DFT results

1. 2H-MoTe2 (P63/mmc) with Re on 12.5% of the Mo sites (1.6×10²¹ cm⁻³), bulk layered crystal, periodic array of neutral dopants, at the undoped r2SCAN+rVV10 lattice, a competing form, site symmetry -6m2: r²SCAN+rVV10 (remark: not checked against measurements) relative energy with respect to the preferred configuration with site symmetry mm2 0.10 eV, average bond length around Re 2.689 Å, displacement of the Re atom from its ideal lattice site 0.00 Å